Within DFT (LDA), C$_{4}$Cl$_{4}$S$_{3}$ (space group P$\bar{1}$, #2) is found to have a direction-averaged hole mass m$_{h}$ (harmonic mean) of 2.759 mₑ.
Within MS0, YAlCO (space group R-3m) (-2.4% uniaxial strain along [11-20]) is found to have a direction-averaged hole mass m$_{h}$ (harmonic mean) of 0.440 mₑ.
Li2SnGeSe4 (space group I-42m) was studied in DFT-PBEsol, where its direction-averaged hole mass m$_{h}$ (harmonic mean) equals 0.472 mₑ.
C$_{4}$H$_{12}$I$_{2}$CuN$_{20}$ (space group P4nc, #104) was studied in rVV10, where its direction-averaged hole mass m$_{h}$ (harmonic mean) equals 0.996 mₑ and its maximum spin magnetic moment on a single atom equals 0.621 Bohr magnetons.
Within r²SCAN+D4, NaBaLaBr6 (space group P3) (-0.5% biaxial strain in the (0001) plane) (remark: doubtful) is found to have a direction-averaged hole mass m$_{h}$ (harmonic mean) of 1.875 mₑ.
Within DFT-HSE06, MgAg2MoSe4 (space group I-4) (remark: not the ground state) is found to have a direction-averaged hole mass m$_{h}$ (harmonic mean) of 1.126 mₑ, a shear modulus (VRH average) of 12.84 GPa, a VRH-averaged elastic modulus E of 35.40 GPa, an elastic constant C$_{11}$ of 61.16 GPa, an elastic constant C$_{12}$ of 41.85 GPa and an elastic constant C$_{13}$ of 43.14 GPa.
Ge3Cl8 (space group F-43c) was studied in r²SCAN+D3(BJ) (remark: doubtful), where its direction-averaged hole mass m$_{h}$ (harmonic mean) equals 4.976 mₑ.
Ba$_{2}$ZnO$_{3}$ (space group Immm, #71) (uniaxial strain ∥ [100]: +2%) was studied in DFT-r2SCAN (remark: doubtful), where its direction-averaged hole mass m$_{h}$ (harmonic mean) equals 1.603 mₑ.
beta-SnS (space group Cmcm, #63) ((010) biaxial strain, ε$_{∥}$ = +2%, ε$_{⊥}$ = 0) was studied in mBJ, where its direction-averaged hole mass m$_{h}$ (harmonic mean) equals 0.192 mₑ. Experiment gives unstrained SnS (orthorhombic, Pnma) a hole mass of 0.95 m_e (density-of-states).
Within DFT-HSE06, Li$_{2}$PbF$_{6}$ (space group R3, #146) (remark: doubtful) is found to have a direction-averaged hole mass m$_{h}$ (harmonic mean) of 4.978 mₑ.
HfSn$_{5}$N$_{8}$ (space group R$\bar{3}$m, #166) was studied in GLLB-SC (remark: doubtful), where its direction-averaged hole mass m$_{h}$ (harmonic mean) equals 1.236 mₑ.
BaSi4O9 (space group C2) was studied in AM05 (remark: doubtful), where its direction-averaged hole mass m$_{h}$ (harmonic mean) equals 2.077 mₑ.
Within r²SCAN+D3(BJ), C3H12AlN (space group R3m) (at 2 GPa) (remark: doubtful) is found to have a direction-averaged hole mass m$_{h}$ (harmonic mean) of 2.916 mₑ.
Within r²SCAN+rVV10, C22H24S2 (space group P-1) (remark: doubtful) is found to have a direction-averaged hole mass m$_{h}$ (harmonic mean) of 3.173 mₑ.
Within DFT-r2SCAN, K$_{2}$TiPoO$_{6}$ (space group Fm$\bar{3}$m, #225) (remark: doubtful) is found to have a direction-averaged hole mass m$_{h}$ (harmonic mean) of 1.302 mₑ.
B$_{3}$AlN$_{2}$As$_{2}$ (space group Pm, #6) was studied in TASK, where its direction-averaged hole mass m$_{h}$ (harmonic mean) equals 0.277 mₑ.